{"formula": "Al(CH3)Cl2 on Mo(321)", "xc": "RPBE//rev-vdW-DF2", "remark": "the same calculation in rev-vdW-DF2 missed its lab check on binding energies; some starts fell apart, so it may be short-lived", "harmonic Gibbs free energy of adsorption at 10 Pa and 200 °C [eV]": -0.46, "harmonic Gibbs free energy of adsorption at 10 Pa and 300 °C [eV]": -0.19, "harmonic Gibbs free energy of adsorption at 10 Pa and 400 °C [eV]": 0.08}
{"formula": "monoclinic hafnium oxide", "case": "F_{O}-N_{O}, charge state -1, total spin 1/2, O sites with CN = 4 (avg. O–Hf 2.20 Å) and CN = 3 (avg. 2.08 Å), point group ≈ C1", "xc": "PBEsol on HSE06 geometries", "total spin-up minus spin-down population of the F atoms [electrons]": 0.01, "total spin-up minus spin-down population of the Hf atoms [electrons]": 0.63, "total spin-up minus spin-down population of the N atoms [electrons]": 0.00, "total spin-up minus spin-down population of the O atoms [electrons]": 0.36}
{"formula": "first transition state in the aqueous cleavage of the Ge-N bond of Ge(OH)3-NHGe(OH)3 (a cluster model of the oxidised surface of a nitride of Ge) by HCl", "case": "3 further explicit waters, etchant at 1 mol/L, its parts already together, associative path; at this point: Ge-Cl forms", "xc": "ωB97M-V/SMD//B3LYP-D4", "WBI of the Ge–N bond to the leaving group": 0.62, "IAO atomic charge at the Ge centre [e]": 1.68, "IAO partial charge of the leaving nitrogen atom [e]": -0.89, "Wiberg bond index (WBI) for the incipient Ge–Cl bond": 0.26}
{"formula": "the (-201) surface of θ (C2/m) Al2O3", "case": "with water at a chemical potential of -1.5 eV from a free molecule's energy at 0 K, lowest termination found", "xc": "r2SCAN+rVV10", "remark": "not checked against measurements", "surface energy [J/m²]": 1.63, "water coverage [H2O per nm²]": 0}
{"formula": "amorphous 4:2:3 indium-gallium-zinc oxide", "case": "O atom (bonded to 2 In and 1 Zn; 3.22 Å from the defect) at an O vacancy (charge 0; the missing O was bonded to 1 In, 1 Ga and 1 Zn; nearest metals In at 1.4 Å, Zn at 1.9 Å, Zn at 2.7 Å, Ga at 3.1 Å and In at 3.4 Å)", "xc": "r2SCAN", "remark": "not checked against measurements; a learned potential made the glass; with the core hole its sign may differ", "initial-state O 1s core-level shift (CLS) from the mean O binding energy in the defect-free film [eV]": -0.61, "defect-induced initial-state shift in the O 1s binding energy of the same atom [eV]": -0.43}
{"formula": "Al(C2H5)2(EtCp) adsorbed on Al/Ni-terminated NiAl(110)", "xc": "rev-vdW-DF2", "remark": "this method missed its lab check on binding energies; a bond is so stretched that an adsorbate may be little more than its pieces; some starts fell apart, so it may be short-lived", "harmonic Gibbs free energy of adsorption at 10 Pa and 200 °C [eV]": 0.06, "harmonic Gibbs free energy of adsorption at 10 Pa and 300 °C [eV]": 0.36, "harmonic Gibbs free energy of adsorption at 10 Pa and 400 °C [eV]": 0.67}
{"formula": "amorphous SiO2 with 4.1 OH per nm²", "case": "reaction O-H* + HfI4 → O-HfI3* + HI at a full inhibitor layer of acetic acid (bound by AcOH + OH* → C2H3O2* + H2O; 3.4 per nm²), 1.45 nm² cell", "xc": "rev-vdW-DF2//r2SCAN+rVV10", "remark": "not checked against measurements; a higher saddle may lie on the way; an unconfirmed saddle; one patch of a glass that a learned potential made; the slab has a lower form", "energy of the transition state with respect to the separated reactants [eV]": -0.41, "ΔE‡ (from the adsorbed state) [eV]": 0.81, "change in transition-state energy on inhibition, inhibited minus uninhibited, most favourable site on each surface [eV]": 0.17}
{"formula": "2-atom Ta cluster on bare θ-TaN(0001), ending in Ta", "case": "most stable structure located, not reacted with the substrate", "xc": "PBEsol", "remark": "the same calculation in r2SCAN+rVV10 missed its lab check", "energy gain per atom on clustering of isolated adatoms (positive if clustering is favourable) [eV]": 0.58, "dissociation energy for loss of one atom as an isolated adatom [eV]": 1.16, "per-atom energy with the bulk metal as zero [eV]": 1.00, "E_bind per atom, free-atom reference (positive = stable) [eV]": 7.93}